Simulation summary

r2SCAN+rVV10 predicts that initially bare tetragonal SrTiO3(001), SrO-ended, after adsorbing 5.0 HCl per nm² (1.21 nm² cell) (remark: a rebuilt layer, which a real surface needn't reach) has a shift of the vacuum level from the unmodified surface (against the potential deep in the slab) of 2.61 eV.
HSE06//r2SCAN+rVV10 predicts that bixbyite-structure Y2O3(111) slab, originally clean, partially S-exchanged (4.6 O per nm² replaced) (1.94 nm² cell) (remark: a rebuilt layer, which a real surface needn't reach) has a shift of the vacuum level from the unmodified surface (against the potential deep in the slab) of 1.94 eV.